First-principles data

| formula | symmetry | case | functional | result |
|---|---|---|---|---|
| two-layer pseudowollastonite (CaSiO3) | C2/c | (10-1) surface | DFT (r2SCAN) | adsorption energy of NH3 on a metal or metalloid ion -0.98 eV |
| Ba5O4F2 | P-3m1 | - | r²SCAN+rVV10 | volume 21 Å³ per atom |
| nickel germanide Ni5Ge3 | I4/mmm | - | DFT (r2SCAN) | volume 12 Å³ per atom |
| K3Ta3Si2O13 | P-62m | - | hybrid DFT (HSE06) | formation energy -2.8 eV per atom |
| Ca6IrCu5As6 | P-62m | (11-22) surface | DFT (r2SCAN) | adsorption energy of whole CH4 in r2SCAN -0.16 eV |
| bismuth selenide Bi16Se3 | R-3m | - | optB88-vdW | formation energy -0.1 eV per atom |
| LaNi2Ru3 intermetallic | P6/mmm | (10-11) facet | DFT (r2SCAN) | work function 4.0 eV |
| Hg11Cd9Te4S16 | P-4 | - | r²SCAN+rVV10 | density 6.56 g/cm³; energy above competing phases 33 meV/atom; cohesive energy 2.42 eV/atom |
| VRuPd | P4/nmm | - | DFT (r2SCAN) | density 10.23 g/cm³; energy above competing phases 135 meV/atom; cohesive energy 5.18 eV/atom; states at Fermi level 1.01 per eV per atom |
| Cs4Li4Cu2Ga2Se5S3 | P1 | - | DFT (r2SCAN) | electronic permittivity by r2SCAN 4.52 |
| YNiGa2 intermetallic | Cmcm | - | DFT (r2SCAN) | density 6.96 g/cm³; energy above competing phases 14 meV/atom; cohesive energy 4.31 eV/atom; states at Fermi level 0.36 per eV per atom |
| ordered Hg0.25Zn0.75Te | I-42m | - | hybrid DFT (HSE06) | calculated least direct gap 1.56 eV; calculated band gap with spin-orbit coupling 1.25 eV |